First-principles data

V$_{6}$NiSi (Pm$\bar{3}$, No. 200) | SevenNet-l3i5 (machine-learned potential) | Voigt–Reuss–Hill shear modulus: 55.80 GPa | isotropic Young's modulus in the Voigt–Reuss–Hill (VRH) scheme: 151.9 GPa | elastic stiffness coefficient c$_{11}$: 248.6 GPa | elastic stiffness coefficient c$_{12}$: 149.9 GPa | elastic stiffness coefficient c$_{44}$: 60.55 GPa | isotropic Poisson ratio (VRH): 0.361
pyrochlore Lu$_{2}$V$_{2}$O$_{7}$, at 2 GPa | DFT-PBEsol | volume per atom: 11 Å3/atom
Hf$_{2}$NbSnS$_{8}$ (P2/m, No. 10), uniaxial strain ∥ [001]: +1% | HSE06+D3(BJ) | computed band-gap energy: 0.0 eV
Mg5Ag6Ga (Immm) | DFT-r2SCAN | elastic Debye temperature θ$_{D}$: 270.4 K
YCuSTe (P2$_{1}$/c, No. 14), sheared by +0.75% between the [010] and [100] axes | DFT-PBEsol | CBM effective mass: 0.32 m₀
La$_{4}$Au$_{3}$Li (Pmm2, No. 25) | DFT-PBEsol | heat of formation: -0.5 eV/atom
BeCdHg$_{4}$Zn$_{2}$Te$_{8}$ (Cm, No. 8), at 1 GPa | DFT-HSE06 | computed minimum direct energy gap: 0.836 eV
C$_{3}$Si$_{7}$ (Cm, No. 8), +2.4% biaxial strain parallel to (001), zero out-of-plane strain | DFT-PBEsol | average DOS within approximately ±0.2 eV of the Fermi level: 0.117 states/eV per atom | strain energy: 14.69 meV atom⁻¹ | average of the two in-plane principal stresses (tension taken as positive): 7.084 GPa
CoMn$_{2}$TiO$_{6}$ (R3, No. 146) | DFT-r2SCAN | volume per atom: 10 Å3/atom
InAl$_{2}$NAs$_{2}$ (P3m1, No. 156) | DFT-PBEsol | heat of formation: -0.2 eV/atom
Ba$_{3}$Mg$_{4}$Zn$_{2}$Sb$_{6}$ (P31m, No. 157), uniaxial strain ∥ [11$\bar{2}$0]: -2.4% | DFT-HSE06 | volume per atom: 31 Å3/atom
C$_{7}$H$_{4}$BrNO (P2$_{1}$, No. 4) | HSE06+D3 | computed band-gap energy: 3.6 eV
RuAsSe (P2$_{1}$, No. 4), +2% (001) biaxial strain | DFT-HSE06 | volume per atom: 18 Å3/atom
V2MoO8 (Cmm2), -1.5% uniaxial strain along [100] | TASK | orientationally averaged effective hole mass (harmonic average): 2.037 m₀
In$_{7}$P$_{4}$As$_{3}$ (R3m, No. 160), R3m ordering, 43% unlike pairs | DFT-r2SCAN | energy relative to the R3m ordering with 29% unlike pairs: 0.108 meV atom⁻¹
Co$_{3}$Ni$_{3}$Cu (Cm, No. 8), constrained to the Co$_{3}$Pt$_{3}$Cu lattice | DFT-HSE06 | average DOS within approximately ±0.2 eV of the Fermi level: 0.260 states/eV per atom | electron spin polarization in an energy window around E$_{F}$: -14.04 % | maximum local spin moment: 2.416 μ_B
KCoO$_{2}$ (P6$_{3}$/mmc, No. 194) | DFT-HSE06 | CBM effective mass: 1.24 m₀
C12H11Cl3CoN6 (P-1), at 2 GPa | r2SCAN+D3(BJ) (remark: without LO-TO splitting) | highest Γ-point phonon frequency: 3363 cm-1
Ca$_{2}$Cd$_{3}$Cu$_{2}$ (C2/m, No. 12), +1.6% (001) biaxial strain | DFT-r2SCAN | lattice constant a: 10.41 angstrom | b: 4.428 angstrom | cell parameter along the c axis: 7.411 angstrom | density: 5.845 g/cc | ⟨d$_{NN}$⟩: 2.782 angstrom | distance from cadmium to the closest atom in its first coordination shell: 2.687 angstrom
Pd$_{2}$AgSn (P4/mmm, No. 123), constrained to the Pd$_{2}$CuSn lattice | HSEsol | computed band-gap energy: 0.0 eV
VZnCd2 (P4/mmm) | MACE-MPA-0 (machine-learned potential) | volume per atom: 18 Å3/atom
TlCrIO6 (C2), spins 120° spiral | PBEsol+U | net spin moment: 0.0 μ_B/atom
In$_{3}$NAsSb (Cm, No. 8) | SevenNet-0 (machine-learned potential) | volume per atom: 26 Å3/atom
TiNi$_{3}$ (R$\bar{3}$m, No. 166) | PET-OMat-S (machine-learned potential) | elastic Debye temperature θ$_{D}$: 490.6 K